Computed values

Crystal, Symmetry, Functional, E_f [eV per atom]
SrCaHg2, Fm-3m, r²SCAN, -0.58
Ca3ErGa2, Pmn21, r²SCAN, -0.43